Calculated properties

Q: What does scalar-relativistic CCSD(T) give for an isolated system of one neutral potassium atom and one neutral antimony atom (lowest-lying state found, measured from the free-atom dissociation limit) (remark: not checked against measurements)?
A: The energy relative to the separated atoms at R = 0.6 Å is 1010.5 eV, the energy relative to the separated atoms at R = 0.7 Å is 598.9 eV, the energy relative to the separated atoms at R = 0.8 Å is 375.2 eV, the energy relative to the separated atoms at R = 0.9 Å is 247.8 eV, the energy relative to the separated atoms at R = 1 Å is 168.7 eV and the energy relative to the separated atoms at R = 1.1 Å is 116.6 eV.

Q: What does scalar-relativistic LDA give for an isolated pair of neutral B and Kr atoms (lowest electronic state found, relative to the separate atoms) (remark: not checked against measurements)?
A: The energy relative to the separated atoms at R = 0.9 Å is 66.35 eV, the energy relative to the separated atoms at R = 1 Å is 42.78 eV, the energy relative to the separated atoms at R = 1.1 Å is 27.44 eV, the energy relative to the separated atoms at R = 1.2 Å is 17.60 eV, the energy relative to the separated atoms at R = 1.3 Å is 11.34 eV and the energy relative to the separated atoms at R = 1.4 Å is 7.371 eV.